DFT results

Compound  Case  Functional  Remark  Result
T-phase (P42/nmc) HfO2 (101) film with 5 layers of metal ions and vacuum on both sides  indexed on a 3.6 × 3.6 × 5.2 Å cell, with 4 × (O added as a peroxide) on each face per 45 Å² cell  r²SCAN+rVV10  not checked against measurements; the film left that phase as it relaxed, and what it became depends on the search  average bond length d_avg of O coordinated to 3 metal atoms at the surface with higher E_vac 2.08 angstrom; Bader charge averaged over O atoms bound to 3 cations on the face of higher vacuum level -1.30 e; average bond length d_avg of O coordinated to 4 metal atoms at the surface with higher E_vac 2.17 angstrom; Bader charge averaged over O atoms bound to 4 cations on the face of higher vacuum level -1.32 e; mean bond length of peroxide O bound to 2 cations (at the face with the higher vacuum level) 2.20 Å; mean Bader charge of peroxide O bound to 2 cations (at the face with the higher vacuum level) -0.63 e
a free-standing (111) film of 5 cation layers cut from polar orthorhombic (Pca21) ZrO2  polar axis c, with 4 H2O taken up on each face and 1 × (H⁺ taken off on the positive face and H⁺ added on the negative face) per 46 Å² cell  r²SCAN+rVV10  not checked against measurements  average bond length of 3-fold coordinated O at the negative polar surface 2.13 angstrom; average Bader charge of 3-fold cation-coordinated oxygen at the negatively polarized surface -1.32 e; average bond length of 4-fold coordinated O at the negative polar surface 2.19 angstrom; average Bader charge of 4-fold cation-coordinated oxygen at the negatively polarized surface -1.34 e; mean M–(μ_1-OH) distance on the P− side 2.18 angstrom; average Bader charge of OH coordinated to 1 cation on the negatively polarized surface -0.69 e
slab model of the monoclinic Hf0.5Zr0.5O2 (-111) surface (P21/c, free-standing, 5 cation layers)  Hf and Zr in alternate planes, with 4 HF taken up on each face per 44 Å² cell  r²SCAN+rVV10  not checked against measurements; sensitive to the arrangement of H  mean cation–O bond length for 3-coordinate O on the lower-vacuum-level side 2.09 angstrom; avg. O Bader charge (bound to 3 cations, lower-E_vac face) -1.30 e; mean cation–O bond length for 4-coordinate O on the lower-vacuum-level side 2.18 angstrom; avg. O Bader charge (bound to 4 cations, lower-E_vac face) -1.34 e; average cation–H2O bond length for H2O coordinated to 1 cation on the lower-vacuum-level face 2.31 angstrom; average net Bader charge of H2O with 1 cation neighbor at the lower-vacuum-level surface 0.05 e